r²SCAN+rVV10 predicts that a (0001)-oriented AuSn₂ surface in P3̄m1 has a work function Φ of 4.26 eV.
Boltzmann equation in r²SCAN predicts that CrTiO₂N in Cc (temperature: 300) has an average relative linewidth ⟨Γ/ω⟩ at room temperature from the r2SCAN phonon Boltzmann equation of 0.99 % and a coherence fraction κC/(κP + κC) at room temperature from r2SCAN BTE calculations of 1.89 %.